DFT results

[r2SCAN] diamond-cubic Ge in Fd-3m, C on Ge's site next to In on Ge's site, at the measured lattice, charge -1: average partial charge from Bader analysis of 3 germanium atoms 2.6 Å away from the defect center = 0.37 e, average partial charge from Bader analysis of 3 germanium atoms 3.3 Å away from the defect center = -0.13 e, average partial charge from Bader analysis of 5 germanium atoms 4.0 Å away from the defect center = -0.02 e, average partial charge from Bader analysis of 5 germanium atoms 4.3 Å away from the defect center = -0.01 e, average partial charge from Bader analysis of 3 germanium atoms 4.7 Å away from the defect center = -0.02 e